DFT results

VRu2Ga (P4/mmm) by BLYP (remark: doubtful: it includes the strain energy of another functional's geometry) → configurational energy (Fm-3m ordering taken as zero) 43.85 meV per atom
Cs2KYBr6 (P4/mmm), P4/mmm order with 67% unlike pairs by SevenNet-0+D3(BJ) (machine-learned potential) → configurational energy (Fm-3m ordering taken as zero) 45.77 meV per atom
Ba2TiSnO6 (P4/mmm), P4/mmm order with 33% unlike pairs by BLYP+U (remark: doubtful: it includes the strain energy of another functional's geometry) → configurational energy (Fm-3m ordering taken as zero) 8.608 meV per atom
Sr2TiRuO6 (P4/mmm), P4/mmm order with 33% unlike pairs by mBEEF (remark: doubtful: it includes the strain energy of another functional's geometry) → configurational energy (Fm-3m ordering taken as zero) 26.92 meV per atom